* NiPt3O8 (P-3m1), +0.75% biaxial strain in the (0001) plane: rev-vdW-DF2 reciprocal of the direction-averaged inverse hole effective mass 2.525 m₀, strain-induced change in total energy 1.482 meV/atom, mean biaxial stress (tension positive) 2.916 GPa
* C<sub>18</sub>H<sub>8</sub>N<sub>4</sub>O<sub>2</sub> (C2/m, No. 12), [100] axis strained uniaxially by -1%: r2SCAN+D3(BJ)-ATM (remark: doubtful) reciprocal of the direction-averaged inverse hole effective mass 1.954 m₀
* Al3GaInSb5 (Cm), biaxial ε_∥ = -0.8%, (001) plane: DFT-r2SCAN reciprocal of the direction-averaged inverse hole effective mass 0.160 m₀, strain-induced change in total energy 1.116 meV/atom, mean biaxial stress (tension positive) -0.728 GPa
* Zn3SSeTe (Imm2), +3% uniaxial strain along [010]: DFT-r2SCAN reciprocal of the direction-averaged inverse hole effective mass 0.298 m₀, strain-induced change in total energy 5.037 meV/atom, σ (uniaxial, tension positive) 2.263 GPa
* C<sub>6</sub>H<sub>8</sub>In<sub>2</sub>O<sub>4</sub> (P-1, No. 2): rVV10 (remark: doubtful) reciprocal of the direction-averaged inverse hole effective mass 1.553 m₀
* MgZn<sub>4</sub>Se<sub>4</sub>Te (Imm2, No. 44): mBJ (remark: doubtful) reciprocal of the direction-averaged inverse hole effective mass 0.528 m₀
* K<sub>4</sub>CuAgSbBi (Cm, No. 8): EV93 reciprocal of the direction-averaged inverse hole effective mass 1.570 m₀
* BaCu<sub>2</sub>O<sub>2</sub> (I4<sub>1</sub>/amd, No. 141), [100] axis strained uniaxially by +1%: DFT-r2SCAN reciprocal of the direction-averaged inverse hole effective mass 0.957 m₀, strain-induced change in total energy 0.294 meV/atom, σ (uniaxial, tension positive) 0.740 GPa
* SnGeS<sub>2</sub>Se<sub>2</sub> (Cm, No. 8), biaxially strained by -1% in the (100) plane: rev-vdW-DF2 (remark: doubtful: the gap is so narrow that the bands may be inverted) reciprocal of the direction-averaged inverse hole effective mass 0.575 m₀
* Hg2SiTe4 (P1): DFT-r2SCAN reciprocal of the direction-averaged inverse hole effective mass 0.584 m₀
* BaSnF6 (Fm-3m), +1.6% biaxial strain in the (111) plane: DFT-PBEsol (remark: doubtful) reciprocal of the direction-averaged inverse hole effective mass 9.184 m₀
* CsSrCO<sub>3</sub>F (P-6m2, No. 187), biaxially strained by -3% in the (11-20) plane: GLLB-SC (remark: doubtful) reciprocal of the direction-averaged inverse hole effective mass 2.542 m₀
* Cd<sub>3</sub>Zn<sub>2</sub>Se<sub>3</sub>TeS (Cm, No. 8): GLLB-SC reciprocal of the direction-averaged inverse hole effective mass 0.542 m₀
* Na2SeS (P63mc), -1.6% biaxial strain in the (10-10) plane: vdW-DF2 (remark: doubtful) reciprocal of the direction-averaged inverse hole effective mass 0.751 m₀
* ThRhP (F-43m, No. 216): TASK reciprocal of the direction-averaged inverse hole effective mass 0.240 m₀
* Pb<sub>4</sub>Cd<sub>2</sub>O<sub>4</sub>BrCl<sub>3</sub> (P1, No. 1), biaxially strained by +1.5% in the (010) plane: rVV10 reciprocal of the direction-averaged inverse hole effective mass 1.433 m₀, strain-induced change in total energy 2.348 meV/atom, mean biaxial stress (tension positive) 1.119 GPa
* HgMg<sub>4</sub>Se<sub>2</sub>Te<sub>3</sub> (R3m, No. 160), [11-20] axis strained uniaxially by -0.8%: AM05 reciprocal of the direction-averaged inverse hole effective mass 0.282 m₀
* C<sub>4</sub>H<sub>6</sub>N<sub>4</sub>O<sub>3</sub>Se<sub>2</sub> (P-1, No. 2), biaxially strained by -2.4% in the (100) plane: r2SCAN+D3(BJ)-ATM (remark: doubtful) reciprocal of the direction-averaged inverse hole effective mass 5.511 m₀
* KSbF<sub>4</sub> (C2, No. 5): DFT-PBEsol (remark: doubtful) reciprocal of the direction-averaged inverse hole effective mass 4.068 m₀
* C7H3IN4 (P21), at 4.5 GPa: HSE06+D3(BJ) (remark: doubtful) reciprocal of the direction-averaged inverse hole effective mass 1.234 m₀
* Ca<sub>2</sub>Al<sub>2</sub>S<sub>5</sub> (P-3m1, No. 164), in the Ca<sub>2</sub>Al<sub>2</sub>Se<sub>5</sub> lattice: rSCAN reciprocal of the direction-averaged inverse hole effective mass 0.875 m₀
* Sb4SeSTe4 (Pm, no. 6): OFR2 (remark: doubtful: the gap is so narrow that the bands may be inverted) reciprocal of the direction-averaged inverse hole effective mass 0.180 m₀
* SnGe6Se3Te4 (R3m), +1.5% biaxial strain in the (0001) plane: rev-vdW-DF2 (remark: doubtful: two programs disagree under rev-vdW-DF2) reciprocal of the direction-averaged inverse hole effective mass 0.787 m₀
* YSbSe<sub>3</sub> (Cc, No. 9): DFT (LDA) (remark: doubtful: the gap is so narrow that the bands may be inverted) reciprocal of the direction-averaged inverse hole effective mass 0.519 m₀
* cadmium metaborate (I4/m, No. 87): r2SCAN+D3(BJ) reciprocal of the direction-averaged inverse hole effective mass 1.466 m₀
* β-bismuth niobate, biaxially strained by +0.5% in the (010) plane: DFT-PBEsol reciprocal of the direction-averaged inverse hole effective mass 1.324 m₀, strain-induced change in total energy 0.323 meV/atom, mean biaxial stress (tension positive) 0.919 GPa
* Ge<sub>7</sub>S<sub>2</sub>SeTe<sub>4</sub> (R3m, No. 160): DFT-PBEsol (remark: doubtful: the gap is so narrow that the bands may be inverted) reciprocal of the direction-averaged inverse hole effective mass 0.707 m₀
* Li2HPSe4 (P1): DFT-r2SCAN reciprocal of the direction-averaged inverse hole effective mass 1.272 m₀
* Ba<sub>2</sub>SH<sub>2</sub> (I4/mmm, No. 139): LAK (remark: doubtful) reciprocal of the direction-averaged inverse hole effective mass 2.357 m₀
* VGeO<sub>4</sub> (Pmmn, No. 59): DFT-HSE06 reciprocal of the direction-averaged inverse hole effective mass 1.451 m₀, maximum site-projected spin moment 0.880 Bohr magnetons
* SZO (Cmcm, No. 63), at 7.5 GPa: DFT-PBEsol (remark: doubtful) reciprocal of the direction-averaged inverse hole effective mass 1.794 m₀
* LiO2Br (Cmcm): rev-vdW-DF2 (remark: doubtful) reciprocal of the direction-averaged inverse hole effective mass 3.227 m₀